a 2-atom Ir cluster on α-cristobalite SiO2(101) with 4.9 F per nm², lowest heaped or upright form | r2SCAN+rVV10 | shortest Ir-Ir distance within the cluster: 2.20 Å | shortest distance to a surface O atom: 2.35 Å | net Bader charge on the cluster: 0.04 e | net Hirshfeld spin moment on the cluster: 3.9 μB | adhesion energy against the free cluster frozen in this shape (positive if bound): 0.74 eV
Ir_5 cluster on monolayer WSe2, lowest heaped or upright form | r2SCAN+rVV10 | shortest Ir-Ir distance within the cluster: 2.41 Å | shortest distance to a surface Se atom: 2.32 Å | net Bader charge on the cluster: -0.05 e | net Hirshfeld spin moment on the cluster: 2.7 μB | adhesion energy against the free cluster frozen in this shape (positive if bound): 4.45 eV